{"formula": "cubic TaK2SbO6", "sg": "Fm-3m", "xc": "DFT (PBEsol)", "remark": "doubtful", "direction-averaged hole mass mh (harmonic mean) [mₑ]": 1.323}
{"formula": "rhombohedral HfSi5N8", "sg": "R-3m", "xc": "GFN1-xTB (tight binding)", "direction-averaged hole mass mh (harmonic mean) [mₑ]": 1.025}
{"formula": "tetragonal Cs2FBr", "sg": "P4/mmm", "xc": "revPBE", "remark": "doubtful", "direction-averaged hole mass mh (harmonic mean) [mₑ]": 1.603}
{"formula": "MnI2", "sg": "C2/m", "case": "+3.6% uniaxial strain along [010], other dimensions held", "xc": "mBJ", "remark": "doubtful", "direction-averaged hole mass mh (harmonic mean) [mₑ]": 1.159}
{"formula": "andalusite (Al2SiO5)", "case": "(001) in-plane biaxial strain of -2.25%, no out-of-plane cell relaxation", "xc": "DFT (PBE)", "direction-averaged hole mass mh (harmonic mean) [mₑ]": 3.254, "strain energy per atom [meV per atom]": 12.31, "direction-averaged in-plane stress σip (positive for tension) [GPa]": -7.940}
{"formula": "orthorhombic Al3AsSb2", "sg": "Imm2", "xc": "DFT (PBE)", "direction-averaged hole mass mh (harmonic mean) [mₑ]": 0.179, "VRH shear modulus G [GPa]": 32.83, "VRH-averaged elastic modulus E [GPa]": 81.93, "ν (Hill average)": 0.248, "hardness (Vickers, empirical estimate) [GPa]": 4.957}
{"formula": "rhombohedral PbMgSSe", "sg": "R3m", "xc": "revPBE", "direction-averaged hole mass mh (harmonic mean) [mₑ]": 0.316}
{"formula": "cubic perovskite MgCsF3", "case": "using the RbMgF3 cell parameters", "xc": "DFT (PBEsol)", "remark": "doubtful", "direction-averaged hole mass mh (harmonic mean) [mₑ]": 1.074}
{"formula": "rhombohedral NbTaLiKO6", "sg": "R3", "xc": "PW91", "direction-averaged hole mass mh (harmonic mean) [mₑ]": 1.536}
{"formula": "TaNbO5", "sg": "Pmm2", "case": "+2% biaxial strain in the (001) plane, other dimensions held", "xc": "DFT (PBE)", "direction-averaged hole mass mh (harmonic mean) [mₑ]": 2.005, "strain energy per atom [meV per atom]": 13.17, "direction-averaged in-plane stress σip (positive for tension) [GPa]": 8.445}
{"formula": "tetragonal Al2LuLaO6", "sg": "I-42m", "case": "(001) in-plane biaxial strain of +3%, no out-of-plane cell relaxation", "xc": "DFT (PBEsol)", "remark": "doubtful", "direction-averaged hole mass mh (harmonic mean) [mₑ]": 1.220}
{"formula": "monoclinic Zn2Pb4SeTe5", "sg": "Pm", "case": "(010)-plane biaxial strain: -2.4%", "xc": "GLLB-SC", "direction-averaged hole mass mh (harmonic mean) [mₑ]": 0.316}
{"formula": "LaYLu2O6", "sg": "Pm", "case": "+1% uniaxial strain along [100]", "xc": "DFT (PBEsol)", "direction-averaged hole mass mh (harmonic mean) [mₑ]": 1.065, "strain energy per atom [meV per atom]": 0.482, "uniaxial stress (+ tensile, − compressive) [GPa]": 1.274}
{"formula": "monoclinic Al3InN4", "sg": "Cm", "xc": "r2SCAN meta-GGA", "remark": "doubtful", "direction-averaged hole mass mh (harmonic mean) [mₑ]": 0.913}
{"formula": "triclinic LiH4CoO4", "sg": "P-1", "xc": "optB86b-vdW", "direction-averaged hole mass mh (harmonic mean) [mₑ]": 5.715}
{"formula": "Al3GaO6", "sg": "R3", "case": "-1% biaxial strain in the (0001) plane", "xc": "DFT (PBEsol)", "remark": "doubtful", "direction-averaged hole mass mh (harmonic mean) [mₑ]": 1.701}